{"formula": "Gd-substituted Al₀.₆₇Sc₀.₃₃N in the rocksalt structure (Gd cation-site fraction 12.5%)", "case": "stress-free, one quasi-random Al26Sc16Gd6N48 cell", "xc": "r2SCAN+rVV10", "mean Bader charge of Al [e]": 2.50, "mean Bader charge of Sc [e]": 1.89, "mean Bader charge of Gd [e]": 1.87, "mean Bader charge of N [e]": -2.22}
{"formula": "Lu-substituted AlN in the layered hexagonal phase, kept flat, with Lu at 33.3% cation-site occupancy", "case": "clamped to the wurtzite phase's (0001) plane at +2% biaxial strain, one quasi-random Al32Lu16N48 cell", "xc": "r2SCAN+rVV10", "mean Bader charge of Al [e]": 2.50, "mean Bader charge of Lu [e]": 1.91, "mean Bader charge of N [e]": -2.30}
{"formula": "Gd-substituted AlN in the layered hexagonal phase, kept flat, with Gd at 16.7% cation-site occupancy", "case": "clamped to the wurtzite phase's (0001) plane at 0% biaxial strain, one quasi-random Al40Gd8N48 cell", "xc": "r2SCAN+rVV10", "mean Bader charge of Al [e]": 2.50, "mean Bader charge of Gd [e]": 1.85, "mean Bader charge of N [e]": -2.40}
{"formula": "zinc blende AlN doped with 4.17% Y on the cation sites", "case": "stress-free, one quasi-random Al46Y2N48 cell", "xc": "r2SCAN+rVV10", "mean Bader charge of Al [e]": 2.49, "mean Bader charge of Y [e]": 1.95, "mean Bader charge of N [e]": -2.47}
{"formula": "Al₀.₆₇Sc₀.₃₃N, layered hexagonal, buckling suppressed by constraint, Si dopant on 12.5% and compensating V_cation on 4.17% of cation sites", "case": "stress-free, one quasi-random Al24Sc16Si6N48 cell", "xc": "r2SCAN+rVV10", "mean Bader charge of Al [e]": 2.51, "mean Bader charge of Sc [e]": 1.88, "mean Bader charge of Si [e]": 3.11, "mean Bader charge of N [e]": -2.27}
{"formula": "Er-doped wurtzite AlN with Er on 8.33% of cation sites", "case": "stress-free, one quasi-random Al44Er4N48 cell", "xc": "r2SCAN+rVV10", "mean Bader charge of Al [e]": 2.50, "mean Bader charge of Er [e]": 1.90, "mean Bader charge of N [e]": -2.45}
{"formula": "wurtzite AlN alloyed with B and La at 12.5% and 12.5% of the cation sites, respectively", "case": "stress-free, one quasi-random Al36B6La6N48 cell", "xc": "r2SCAN+rVV10", "mean Bader charge of Al [e]": 2.49, "mean Bader charge of La [e]": 1.83, "mean Bader charge of B [e]": 2.26, "mean Bader charge of N [e]": -2.38}
{"formula": "layered hexagonal (held flat) AlN with B on 16.7% of the cation sites", "case": "stress-free, one quasi-random Al40B8N48 cell", "xc": "r2SCAN+rVV10", "mean Bader charge of Al [e]": 2.52, "mean Bader charge of B [e]": 2.26, "mean Bader charge of N [e]": -2.47}
{"formula": "Sc-substituted AlN in the layered hexagonal phase, kept flat, with Sc at 27.1% cation-site occupancy", "case": "stress-free, one quasi-random Al35Sc13N48 cell", "xc": "r2SCAN+rVV10", "mean Bader charge of Al [e]": 2.51, "mean Bader charge of Sc [e]": 1.88, "mean Bader charge of N [e]": -2.34}
{"formula": "layered hexagonal (held flat) AlN with Sc on 16.7% of the cation sites", "case": "clamped to the wurtzite phase's (0001) plane at +2% biaxial strain, one quasi-random Al40Sc8N48 cell", "xc": "r2SCAN+rVV10", "mean Bader charge of Al [e]": 2.52, "mean Bader charge of Sc [e]": 1.86, "mean Bader charge of N [e]": -2.41}
{"formula": "Hf-doped rocksalt Al₀.₇₅Sc₀.₂₅N with Hf on 6.25% of cation sites and charge-compensating cation vacancies on 2.08%", "case": "stress-free, one quasi-random Al32Sc12Hf3N48 cell", "xc": "r2SCAN+rVV10", "mean Bader charge of Al [e]": 2.53, "mean Bader charge of Sc [e]": 1.89, "mean Bader charge of Hf [e]": 2.38, "mean Bader charge of N [e]": -2.31}
{"formula": "B-substituted wurtzite AlN (16.7% of all cation sites) with neighboring c-plane cation layers filled one by one", "case": "stress-free, Al40B8N48 cell", "xc": "r2SCAN+rVV10", "mean Bader charge of Al [e]": 2.50, "mean Bader charge of B [e]": 2.25, "mean Bader charge of N [e]": -2.46}
{"formula": "Ga-substituted AlN in the rocksalt structure (Ga cation-site fraction 33.3%)", "case": "stress-free, one quasi-random Al32Ga16N48 cell", "xc": "r2SCAN+rVV10", "mean Bader charge of Al [e]": 2.54, "mean Bader charge of Ga [e]": 1.79, "mean Bader charge of N [e]": -2.29}
{"formula": "Ga-substituted Al₀.₈₃Sc₀.₁₇N in the layered hexagonal phase, kept flat, with Ga at 33.3% cation-site occupancy", "case": "stress-free, one quasi-random Al24Ga16Sc8N48 cell", "xc": "r2SCAN+rVV10", "mean Bader charge of Al [e]": 2.51, "mean Bader charge of Ga [e]": 1.71, "mean Bader charge of Sc [e]": 1.89, "mean Bader charge of N [e]": -2.14}
{"formula": "t-phase Hf₀.₅Zr₀.₅O₂ (P42/nmc) with 6.25% Al (cation-site basis) and 1.56% compensating O vacancies (O-site basis)", "case": "clamped to the polar phase's (111) plane at -3% biaxial strain, in its own lowest orientation, one quasi-random Hf15Zr15Al2O63 cell", "xc": "r2SCAN+rVV10", "remark": "the tetragonal cell is distorted, and is tetragonal only on average", "mean Bader charge of Al [e]": 2.59, "mean Bader charge of Hf [e]": 2.72, "mean Bader charge of Zr [e]": 2.68, "mean Bader charge of O [e]": -1.37}
{"formula": "scandium trialuminide", "sg": "Pm3̄m", "xc": "r²SCAN", "mean Bader charge of Al [e]": -0.42, "mean Bader charge of Sc [e]": 1.25}
{"formula": "B-substituted Al₀.₆₇Sc₀.₃₃N in the layered hexagonal phase, kept flat, with B at 16.7% cation-site occupancy", "case": "stress-free, one quasi-random Al24Sc16B8N48 cell", "xc": "r2SCAN+rVV10", "mean Bader charge of Al [e]": 2.50, "mean Bader charge of Sc [e]": 1.89, "mean Bader charge of B [e]": 2.23, "mean Bader charge of N [e]": -2.25}
{"formula": "zinc blende AlN with Ca on 25% of the cation sites and Ti on 25% of the cation sites", "case": "stress-free, one quasi-random Al24Ca12Ti12N48 cell", "xc": "r2SCAN+rVV10", "mean Bader charge of Al [e]": 2.47, "mean Bader charge of Ti [e]": 2.00, "mean Bader charge of Ca [e]": 1.43, "mean Bader charge of N [e]": -2.09}
{"formula": "wurtzite Al0.75Sc0.25N with Ga on 16.7% of the cation sites", "case": "(0001) film at 0% biaxial strain, one quasi-random Al28Sc12Ga8N48 cell", "xc": "r2SCAN+rVV10", "mean Bader charge of Al [e]": 2.49, "mean Bader charge of Ga [e]": 1.65, "mean Bader charge of Sc [e]": 1.89, "mean Bader charge of N [e]": -2.20}
{"formula": "Er-substituted AlN in the layered hexagonal phase, kept flat, with Er at 33.3% cation-site occupancy", "case": "stress-free, one quasi-random Al32Er16N48 cell", "xc": "r2SCAN+rVV10", "mean Bader charge of Al [e]": 2.49, "mean Bader charge of Er [e]": 1.89, "mean Bader charge of N [e]": -2.29}
{"formula": "polar Pca2₁ Hf₀.₅Zr₀.₅O₂ with cation-site fractions of 12.5% Al and 12.5% Ta", "case": "stress-free, one quasi-random Hf12Zr12Al4Ta4O64 cell", "xc": "r2SCAN+rVV10", "mean Bader charge of Al [e]": 2.60, "mean Bader charge of Hf [e]": 2.73, "mean Bader charge of Zr [e]": 2.69, "mean Bader charge of Ta [e]": 3.03, "mean Bader charge of O [e]": -1.37}
{"formula": "wurtzite AlN alloyed with Ca and Ti at 16.7% and 16.7% of the cation sites, respectively", "case": "(0001) film at -3% biaxial strain, one quasi-random Al32Ca8Ti8N48 cell", "xc": "r2SCAN+rVV10", "mean Bader charge of Al [e]": 2.49, "mean Bader charge of Ca [e]": 1.42, "mean Bader charge of Ti [e]": 2.01, "mean Bader charge of N [e]": -2.23}
{"formula": "aluminum and niobium co-doped tetragonal-phase HfO₂ (P42/nmc), at 6.25% and 6.25% of cation sites, respectively", "case": "clamped to the polar phase's (001) plane at 0% biaxial strain, in its own lowest orientation, one quasi-random Hf28Al2Nb2O64 cell", "xc": "r2SCAN+rVV10", "remark": "the tetragonal cell is distorted, and is tetragonal only on average", "mean Bader charge of Al [e]": 2.59, "mean Bader charge of Hf [e]": 2.73, "mean Bader charge of Nb [e]": 2.88, "mean Bader charge of O [e]": -1.36}
{"formula": "polar orthorhombic HfO₂ whose cation sites are 6.25% Al and 3.12% Si, with 1.56% of the O sites vacant to compensate", "case": "stress-free, one quasi-random Hf29Al2SiO63 cell", "xc": "r2SCAN+rVV10", "mean Bader charge of Al [e]": 2.59, "mean Bader charge of Hf [e]": 2.73, "mean Bader charge of Si [e]": 3.32, "mean Bader charge of O [e]": -1.39}
{"formula": "Lu-doped wurtzite Al₀.₇₅Sc₀.₂₅N with Lu on 12.5% of cation sites", "case": "stress-free, one quasi-random Al30Sc12Lu6N48 cell", "xc": "r2SCAN+rVV10", "mean Bader charge of Al [e]": 2.49, "mean Bader charge of Lu [e]": 1.93, "mean Bader charge of Sc [e]": 1.88, "mean Bader charge of N [e]": -2.27}
{"formula": "layered hexagonal (held flat) AlN with Ti on 4.17% of the cation sites and C on 4.17% of the anion sites", "case": "stress-free, one quasi-random Al46Ti2C2N46 cell", "xc": "r2SCAN+rVV10", "mean Bader charge of Al [e]": 2.52, "mean Bader charge of Ti [e]": 2.02, "mean Bader charge of N [e]": -2.49, "mean Bader charge of C [e]": -2.84}
{"formula": "antipolar orthorhombic (Pbca) HfO2 with Al on 12.5% of the cation sites and compensating vacancies on 3.12% of the O sites, with the dopants filling adjacent cation planes in turn, normal to the polar phase's a axis", "case": "stress-free, Hf28Al4O62 cell", "xc": "r2SCAN+rVV10", "mean Bader charge of Al [e]": 2.59, "mean Bader charge of Hf [e]": 2.73, "mean Bader charge of O [e]": -1.40}
{"formula": "Ga-doped wurtzite Al₀.₆₇Sc₀.₃₃N with Ga on 8.33% of cation sites", "case": "stress-free, one quasi-random Al28Sc16Ga4N48 cell", "xc": "r2SCAN+rVV10", "mean Bader charge of Al [e]": 2.49, "mean Bader charge of Sc [e]": 1.88, "mean Bader charge of Ga [e]": 1.63, "mean Bader charge of N [e]": -2.22}
{"formula": "orthorhombic antipolar Hf₀.₅Zr₀.₅O₂ (space group No. 61, Pbca) containing aluminum on 12.5% of its cation sites and charge-balancing oxygen vacancies on 3.12% of its O sites", "case": "stress-free, one quasi-random Hf14Zr14Al4O62 cell", "xc": "r2SCAN+rVV10", "mean Bader charge of Al [e]": 2.59, "mean Bader charge of Hf [e]": 2.72, "mean Bader charge of Zr [e]": 2.68, "mean Bader charge of O [e]": -1.39}
{"formula": "wurtzite AlN alloyed with Ca and Si at 8.33% and 8.33% of the cation sites, respectively", "case": "stress-free, one quasi-random Al40Ca4Si4N48 cell", "xc": "r2SCAN+rVV10", "mean Bader charge of Al [e]": 2.50, "mean Bader charge of Ca [e]": 1.42, "mean Bader charge of Si [e]": 3.13, "mean Bader charge of N [e]": -2.46}
{"formula": "zinc blende AlN with Zn on 33.3% of the cation sites and V on 16.7% of the cation sites", "case": "stress-free, one quasi-random Al24Zn16V8N48 cell", "xc": "r2SCAN+rVV10", "mean Bader charge of Al [e]": 2.49, "mean Bader charge of V [e]": 1.96, "mean Bader charge of Zn [e]": 1.10, "mean Bader charge of N [e]": -1.94}
{"formula": "cubic zinc-blende Al₀.₆₇Sc₀.₃₃N with 4.17% of the cations substituted by Zn and 4.17% by Ti", "case": "stress-free, one quasi-random Al28Sc16Ti2Zn2N48 cell", "xc": "r2SCAN+rVV10", "mean Bader charge of Al [e]": 2.48, "mean Bader charge of Sc [e]": 1.86, "mean Bader charge of Zn [e]": 1.05, "mean Bader charge of Ti [e]": 2.02, "mean Bader charge of N [e]": -2.20}